| Formula | Case | Functional | Remark | Energy to desorb the etch product [eV] |
|---|---|---|---|---|
| LaCl3(10-10) | reaction La(NH2)3* → La vacancy + La(NH2)3(g) at a top La atom (originally bonded to 8 Cl), 1.96 nm² cell | r2SCAN+rVV10 | not checked against measurements; a state may be metastable | 5.19 |
| α-phase AlF3(11-20) | reaction Al(PMe3)2* + 3 F* → Al vacancy + AlF3(PMe3)2(g) at a top Al atom (originally bonded to 5 F), simulation cell with a 1.39 nm² cross-section parallel to the surface | HSE06-D3(BJ)//r2SCAN+rVV10 | not checked against measurements; a state may be metastable | 3.54 |
| GaF3(01-12) surface at its five-coordinated site | reaction Ga(NMe3)* + 3 F* → Ga vacancy + GaF3(NMe3)(g) at a top Ga atom (originally bonded to 5 F), simulation cell with a 2.01 nm² cross-section parallel to the surface | rev-vdW-DF2//r2SCAN+rVV10 | not checked against measurements | 3.73 |
| CuCl(110) slab | reaction Cu(NMe3)* + Cl* → Cu vacancy + CuCl(NMe3)(g) at a top Cu atom (originally bonded to 3 Cl), simulation cell with a 1.60 nm² cross-section parallel to the surface | HSE06-D3(BJ)//r2SCAN+rVV10 | not checked against measurements; the whole slab distorted, so it may not be the real surface | 1.96 |
| fluorinated α-Al2O3(0001), with 15.3 F per nm² | reaction Al(CH3COO)3* → Al vacancy + Al(CH3COO)3(g) at a top Al atom (originally bonded to 3 O and 3 F), 1.37 nm² cell | r2SCAN+rVV10 | not checked against measurements | 3.13 |
| a-SiO2 with free OH at 1.4 per nm² | reaction Si(SCH3)4* + 4 H* (on O) → Si vacancy holding 4 H + Si(SCH3)4(g) at a top Si atom (originally bonded to 4 O), simulation cell with a 1.45 nm² cross-section parallel to the surface | ωB97M-V//r2SCAN+rVV10 | not checked against measurements; a state may be metastable; another Si also takes a fifth neighbour, which the equation doesn't show; one patch of a glass that a learned potential made; the site is in a strained three-membered ring; the surface is metastable, as it has a lower form | 1.20 |
| β-ZrF4(100) carrying one extra ZrF4 formula unit | reaction ZrI3* + F* → ZrFI3(g) at the added Zr atom (originally bonded to 6 F), simulation cell with a 1.54 nm² cross-section parallel to the surface | rev-vdW-DF2//r2SCAN+rVV10 | not checked against measurements | 1.18 |
| fluorinated anatase TiO2(101), with 10.3 F per nm² | reaction TiI2* + 2 F* → Ti vacancy + TiF2I2(g) at a top Ti atom (originally bonded to 4 O and 2 F), 1.16 nm² cell | HSE06-D3(BJ)//r2SCAN+rVV10 | not checked against measurements; a state may be metastable | 3.78 |
| fluorinated monoclinic HfO2(-111) surface at a F coverage of 18.3 nm⁻² | reaction Hf(OH)* + 3 F* → Hf vacancy + HfF3(OH)(g) at a top Hf atom (originally bonded to 6 F; already out on the surface, 6.3 Å from its lattice site), rebuilt surface geometry, in-plane cell area 1.31 nm² | rev-vdW-DF2//r2SCAN+rVV10 | not checked against measurements; the surface has many rebuilt forms, and lower ones may exist; the surface is metastable, as it has a lower form | 2.00 |
| InF3(01-12) slab | reaction In(N2H4)2* + 3 F* → In vacancy + InF3(N2H4)2(g) at a top In atom (originally bonded to 6 F), simulation cell with a 1.17 nm² cross-section parallel to the surface | RPBE//r2SCAN+rVV10 | not checked against measurements; a state may be metastable | 2.17 |
| NiCl2(10-14) with one added NiCl2 unit | reaction Ni(Me2amd)* + Cl* → NiCl(Me2amd)(g) (Me2amd = N,N'-dimethylacetamidinate) at the added Ni atom (originally bonded to 4 Cl), 1.44 nm² cell | HSE06-D3(BJ)//r2SCAN+rVV10 | not checked against measurements | 2.18 |
| FeF3(01-12) surface at its five-coordinated site | reaction Fe(hfac)* + 2 F* → Fe vacancy + FeF2(hfac)(g) at a top Fe atom (originally bonded to 5 F), simulation cell with a 1.33 nm² cross-section parallel to the surface | rev-vdW-DF2//r2SCAN+rVV10 | not checked against measurements | 3.70 |
| ZnF2(110) slab | reaction Zn(N2H4)2* + 2 F* → Zn vacancy + ZnF2(N2H4)2(g) at a top Zn atom (originally bonded to 5 F), simulation cell with a 1.65 nm² cross-section parallel to the surface | ωB97M-V//r2SCAN+rVV10 | not checked against measurements; a state may be metastable | 4.72 |
| ScF3(100) surface at its five-coordinated site | reaction Sc(NMe3)* + 3 F* → Sc vacancy + ScF3(NMe3)(g) at a top Sc atom (originally bonded to 5 F), simulation cell with a 1.62 nm² cross-section parallel to the surface | RPBE//r2SCAN+rVV10 | not checked against measurements; includes a rearrangement of the surface; the vacancy's form may be peculiar to r2SCAN+rVV10 | 3.97 |
| SrF2(111) slab | reaction SrBr2* → Sr vacancy + SrBr2(g) at a top Sr atom (originally bonded to 7 F), simulation cell with a 1.29 nm² cross-section parallel to the surface | rev-vdW-DF2//r2SCAN+rVV10 | not checked against measurements; a state may be metastable | 5.91 |
| NiF2(110) slab | reaction NiI* + F* → Ni vacancy + NiFI(g) at a top Ni atom (originally bonded to 5 F), simulation cell with a 1.20 nm² cross-section parallel to the surface | rev-vdW-DF2//r2SCAN+rVV10 | not checked against measurements | 3.90 |
| SnF4(001) slab | reaction Sn(tfac)* + 3 F* → Sn vacancy + SnF3(tfac)(g) (tfac = trifluoroacetylacetonate) at a top Sn atom (originally bonded to 6 F), simulation cell with a 1.65 nm² cross-section parallel to the surface | r2SCAN+rVV10 | not checked against measurements | 4.51 |
| a-ZrF4 | reaction Zr(NMe2)3* + F* → Zr vacancy + ZrF(NMe2)3(g) at a top Zr atom (originally bonded to 6 F), simulation cell with a 1.39 nm² cross-section parallel to the surface | r2SCAN+rVV10 | not checked against measurements; a state may be metastable; one site of one small amorphous model | 3.32 |
| MnCl2(10-14) | reaction Mn(OH)* + Cl* → Mn vacancy + MnCl(OH)(g) at a top Mn atom (originally bonded to 5 Cl), 1.58 nm² cell | ωB97M-V//r2SCAN+rVV10 | not checked against measurements | 3.65 |
| LaF3(0001) | reaction La(NH2)3* → La vacancy + La(NH2)3(g) at a top La atom (originally bonded to 9 F), 1.33 nm² cell | RPBE//r2SCAN+rVV10 | not checked against measurements; a state may be metastable | 2.51 |
| MgF2(110) slab | reaction Mg(N2H4)* + 2 F* → Mg vacancy + MgF2(N2H4)(g) at a top Mg atom (originally bonded to 5 F), simulation cell with a 1.58 nm² cross-section parallel to the surface | HSE06-D3(BJ)//r2SCAN+rVV10 | not checked against measurements | 6.62 |
| fluorine-terminated bixbyite-type Y2O3(111) with a F surface density of 3.1 nm⁻² | reaction YI* + 2 F* → Y vacancy + YF2I(g) at a top Y atom (originally bonded to 3 O and 3 F), simulation cell with a 1.94 nm² cross-section parallel to the surface | HSE06-D3(BJ)//r2SCAN+rVV10 | not checked against measurements; a state may be metastable | 8.71 |
| CoCl2(10-14) carrying one additional CoCl2 formula unit | reaction Co(C2H5)2* → Co(C2H5)2(g) at the added Co atom (originally bonded to 4 Cl), simulation cell with a 1.49 nm² cross-section parallel to the surface | RPBE//r2SCAN+rVV10 | not checked against measurements; another spin state is close in energy; its electronic state is in doubt | 0.81 |
| m-HfO2(-111) chlorinated to 9.2 Cl per nm² | reaction Hf(NH2)3* + Cl* → Hf vacancy + HfCl(NH2)3(g) at a top Hf atom (originally bonded to 4 O and 3 Cl), simulation cell with a 1.31 nm² cross-section parallel to the surface | rev-vdW-DF2//r2SCAN+rVV10 | not checked against measurements; includes the strain of a crowded layer; may include a rearrangement of the surface | 3.34 |